[Boltzmann equation in PET-OMat, on a structure that the potential relaxed and DFT didn't] V2O3 [C2/c, no. 15], temperature: 300 (remark: without scattering by spins): BTE-calculated LTC along the b axis at 300 K using a machine-learning force field (MLFF) = 15.38 W m⁻¹ K⁻¹, lattice thermal conductivity along [001] at 300 K obtained by solving the BTE with MLIP force constants = 18.40 W m⁻¹ K⁻¹
[r²SCAN] V7Co [Im-3m, no. 229]: magnetic moment = 0.1 μ_B/atom
[r²SCAN] Zr2Ni2P3 [C2/m, no. 12]: volume = 15 Å3/atom
[r²SCAN] perovskite NaSbO3 [Pnma]: magnetic moment = 0.0 μ_B/atom
[r²SCAN+rVV10] CuGeAsS [R3m]: bulk modulus B = 80 GPa
[r²SCAN] Sc2Ni3Be [P63/mmc, no. 194]: formation energy from the elements = -0.5 eV per atom
[r²SCAN+D4] Bi8Te3 [R-3m]: G-modulus = 18 GPa, modulus of elasticity = 45 GPa
[Boltzmann equation in r²SCAN] ScAl(BO3)2 [R-3]: relative coherence contribution to the lattice thermal conductivity at 300 K (BTE, r2SCAN) = 2.00 %, κ_L,max/κ_L,min at 300 K (r2SCAN, BTE) = 1.15, minimum principal component of κ_ph(300 K) from the BTE at the r²SCAN level = 19.77 W m⁻¹ K⁻¹, mean relative phonon linewidth at 300 K (r2SCAN) = 0.8 %, BTE-calculated mean phonon thermal conductivity κ_ph at 300 K using the r²SCAN functional = 21.79 W m⁻¹ K⁻¹
[phonons alone in r²SCAN, at 300 K] LaTc2Ge2 [C2/m, no. 12]: electron MFP at 300 K from r²SCAN = 3.5 nm
[r²SCAN] Be4TeO7 [F-43m, no. 216]: magnetic moment = 0.0 μ_B/atom
[r²SCAN] La2RhCu [P21/m, no. 11]: volume = 24 Å3/atom
[the bands' velocities (r²SCAN, with PBEsol's spin-orbit correction)] YZrPt6 [Fm-3m, no. 225], spin-orbit: if heavy: bare plasma frequency from the r2SCAN functional, after any correction for spin-orbit effects = 3.65 eV
[PBEsol, with the gap widened to HSE06's] BeSiP2 [I-42d]: high-frequency dielectric constant with the band gap corrected to the HSE06 value = 8.5, ε_static (E_g widened to the HSE06 value) = 9.6
[r²SCAN] Sr5Ni2Sb [I4/mcm, no. 140] (remark: the magnetic order is undecided): magnetic moment = 0.0 μ_B/atom
[HSE] ZrSnTe4 [Cmc21, no. 36]: HSE06 Fermi surface complexity factor for electrons = 2.1, effective mass m* of electrons along the axis of smallest mass from the HSE06 hybrid functional = 0.32 mₑ, HSE06 electron effective mass along the heaviest direction = 0.63 mₑ, HSE06 minimum direct CB1–CB2 splitting near the CBM = 0.00 eV, assured n-type complexity factor calculated with the HSE06 hybrid functional = 2, assured conduction-band density of states effective mass at the HSE06 level = 0.76 mₑ
[r²SCAN] TlAgCdTe3 [Cm, no. 8]: crystallographic density D_x = 6.33 g/cm³, E_compound − E_competing phases = 33 meV atom⁻¹, cohesive energy = 2.43 eV per atom
[r²SCAN+rVV10] Sc2ZrTe4 [C2/m, no. 12]: crystallographic density D_x = 5.80 g/cm³, E_compound − E_competing phases = 30 meV atom⁻¹, cohesive energy = 4.77 eV per atom, DOS(E_F) = 0.23 per eV per atom
[r²SCAN] BaPd2InSn(201) surface [P4/nmm, no. 129]: E_vac − E_F = 3.3 eV
[HSEsol] TiGe2O6 [P42/mnm, no. 136]: calculated band gap = 3.3 eV
[r²SCAN+U] Co3(P2O7)2 [P21/c]: largest atomic magnetic moment = 3.04 Bohr magnetons, saturation magnetic polarisation J_s = 0.00 T, E(lowest non-FM order) − E(FM) = -10 meV per magnetic atom
[r²SCAN, static, by perturbation theory] MgHgSe2 [Pmn21]: max. static d_eff (all polarizations parallel) = 62.12 pm/V, powder-averaged static SHG coefficient = 41.02 pm/V
[r²SCAN] MnNiAl2(103) surface [P4/mmm, no. 123]: γ_surf = 1.8 J/m2
[strained cells' stresses (r²SCAN+rVV10)] Sb2TeS2 [C2/m, no. 12]: longitudinal elastic modulus (AMSET input) = 40 GPa
[r²SCAN+rVV10] CrSiSe3 [R-3, no. 148]: formation energy from the elements = -0.7 eV per atom
[HSE06, on the structure from r²SCAN+U, of the electrons alone, at long wavelengths] HfV2O6 [C2/m, no. 12]: linear birefringence = 0.134, refractive index (RI) = 2.022
[r²SCAN] Ti3Al3C [Fd-3m]: bulk modulus B = 143 GPa
[r²SCAN+rVV10] Hg2ZnS3 [Imm2], (132) surface: γ_surf = 0.5 J/m2
[a fit to the RPA's screening (on r²SCAN's bands)] zinc-blende ZnS [F-43m, no. 216]: screening wavenumber = 1.28 Å⁻¹
[r²SCAN] SrB4O7 [Pmn21], (110) surface: γ_surf = 1.1 J/m2
[r²SCAN+rVV10] Ta3Te4Se2 [C2/m, no. 12]: bulk modulus B = 38 GPa
[perturbation theory (r²SCAN)] BaY2Te4 [Pnma]: electronic dielectric constant supplied to AMSET = 7.5
[r²SCAN+rVV10] MgZr5N6 [P-3m1, no. 164]: spectral width of the transparent region above the lowest plasmon frequency = 0.29 eV, hyperbolic bandwidth = 0.37 eV, CIE 1976 a,b chroma = 73, CIE 1976 lightness (L*) = 94, redness (a*) = -14, b* = 72